DFT results

SevenNet-l3i5 (machine-learned potential) run on BaSrZn2Ge2 [P-6m2], neutral Ge interstitial, 24-atom cell, from the pure elements finished: energy of formation = 1.0 eV
WC run on CoCu [P2/m], (001) surface, 12.1 Å film finished: average DOS within approximately ±0.2 eV of the Fermi level = 0.880 states/eV per atom, degree of spin polarisation around E_F = -63.07 %, highest spin magnetic moment among all atomic sites = 1.699 Bohr magnetons
PBE+D3(BJ) run on α-tin(001) surface, 13.1 Å thick hydrogen-passivated film finished: calculated E_gap = 0.5 eV; vs experiment: bulk Sn (α, Fd-3m): band gap = 0.0 eV (300 K)
LDA run on Cs2Zn2B2As3PO16 [P1] finished: V/N = 14 Å3/atom
rev-vdW-DF2 run on NbMoAl10 [P312], neutral Al vacancy (site 5 of 5), 36-atom cell, from the pure elements (remark: doubtful: it includes the strain energy of another functional's geometry) finished: energy of formation = 2.2 eV
PET-MAD-S 1.6 (machine-learned potential) run on ZrTiSi2 [Pmc21] finished: formation enthalpy = -0.9 eV/atom
PBE+D3(BJ) run on MgAu2SiS4 [Pmn21], sheet, 2 layers finished: average nearest-neighbor distance = 2.234 angstrom, thickness excluding van der Waals radii = 12.00 angstrom, average spacing between neighboring layers = 6.956 angstrom
PBEsol run on Zr5Al2C3 [R-3m, No. 166] finished: average DOS within approximately ±0.4 eV of the Fermi level = 0.360 states/eV per atom
PBEsol run on Co3AlFe2 [P-3m1, No. 164] finished: net spin moment = 1.6 Bohr magnetons per atom
rSCAN run on ScInN2 [P4/mmm], (110) surface, 6.8 Å film finished: E_vac − E_CBM = 3.7 eV
LDA run on Sr3CdIrO6 [R-3c], Fe substituting for Ir, 1 in 4 finished: ΔE_sub = -1.6 eV
LDA run on Y2ScInN4 [I4/mmm, No. 139] (remark: doubtful: it includes the strain energy of another functional's geometry) finished: formation enthalpy = -1.8 eV/atom
HSE06@PBE run on c-boron nitride(110) surface, 11.5 Å thick layer finished: E_vac − E_CBM = 3.6 eV; vs experiment: BN (cubic, F-43m): electron affinity = -0.3 eV
r2SCAN run on HfNbAl6 [C2/m, No. 12], Sn dopant on an Al site (next to 8 Al, 3 Hf and 1 Nb), 1 out of 18 finished: average DOS within approximately ±0.4 eV of the Fermi level = 0.218 states/eV per atom
r2SCAN+D3(BJ)-ATM run on TiO2 (titanium dioxide) [P6222, No. 180], (11-20) surface, 6.7 Å thick layer finished: E_vac − E_CBM = 4.0 eV; vs experiment: TiO2 (rutile, P42/mnm): electron affinity = 4 eV
MACE-MPA-0+D3(BJ) (machine-learned potential) run on WMoS4 [C2/m], sheet, 4 layers finished: cleavage energy E_cl = 0.5 J/m²
PBE run on chalcopyrite zinc germanium phosphide [I-42d, No. 122] finished: formation enthalpy = -0.2 eV/atom; vs experiment: formation enthalpy = -96.7 kJ/mol
PBE run on NbSi2 (niobium disilicide), film, in (0001) orientation,, thickness ~13 Å, Hf replacing the outermost Nb atoms finished: average nearest-neighbor distance = 2.608 angstrom, thickness excluding van der Waals radii = 11.30 angstrom, nearest-neighbour separation between a substitutional atom and the host film = 2.705 angstrom
r2SCAN run on CoPd2Ni3(010) surface [Amm2, No. 38], 3.7 Å thick layer finished: electron work function = 4.9 eV
r2SCAN+D3(BJ) run on SnPtSSe3 [P3m1], P substituting for S, 1 in 4 finished: lattice parameter a = 3.760 angstrom, cell length c = 10.84 angstrom, doped-site bond distance d_avg, averaged over the 3 nearest neighbours = 2.587 angstrom, change in average atomic volume = -4.131 %
RPBE run on TiGeSi [C2/c, No. 15] (remark: doubtful: it includes the strain energy of another functional's geometry) finished: formation enthalpy = -0.4 eV/atom
PBEsol run on PdNiSi4 [R-3m] finished: V/N = 14 Å3/atom
PBEsol run on GeSiO4(010) surface [Cmmm, No. 65], 15.3 Å thick layer finished: E_vac − E_CBM = 5.5 eV
r2SCAN run on B20 PtAl (remark: doubtful) finished: average DOS within approximately ±0.2 eV of the Fermi level = 0.161 states/eV per atom
revPBE run on Ca2CuO3 (dicalcium cuprate) [Immm, No. 71], (010) surface, 5.7 Å thick layer finished: electron work function = 3.2 eV
optB86b-vdW run on Hf2TiC3 [I4/mmm, No. 139], B dopant on a C site (next to 5 Hf and 1 Ti), 1 out of 15 finished: average DOS within approximately ±0.4 eV of the Fermi level = 0.183 states/eV per atom
PBE run on ScInAl2N4 [Pm, No. 6], O dopant on a N site (next to 3 Al and 1 In), 1 out of 16 finished: lattice parameter a = 5.511 angstrom, unit-cell parameter b = 3.313 angstrom, cell length c = 5.687 angstrom, doped-site bond distance d_avg, averaged over the 4 nearest neighbours = 2.124 angstrom, change in average atomic volume = 0.712 %
r2SCAN+D4 run on MgCdS2 [R3m], (11-20) surface, 8.1 Å film finished: E_vac − E_CBM = 3.6 eV
optB88-vdW run on Heusler TiRu2Al(110) surface, 8.5 Å thick layer finished: calculated E_gap = 0.0 eV
PBEsol run on Ga2AlNP2(11-20) surface [P3m1, No. 156], 7.3 Å thick layer finished: average nearest-neighbor distance = 2.115 angstrom, film thickness (nucleus to nucleus) = 6.312 angstrom, minimum interatomic distance = 1.867 angstrom
r2SCANh run on Ga3As2Sb [Imm2, No. 44] finished: calculated E_gap = 1.0 eV
PBE run on Ni2AlAs [Pmn21], (100) surface, 5.3 Å film finished: electron work function = 4.7 eV